Crystal  Case  Functional  Remark  Stable charge q between the valence and conduction band edges of a-InGaZnO4 [e]
an O vacancy with added F near the interface of amorphous SiO2 on amorphous InGaZnO4 (model 2)  6.4 Å into the amorphous InGaZnO4 from interface 2  DFT-r2SCAN  one site in one model; shallow levels aren't counted  1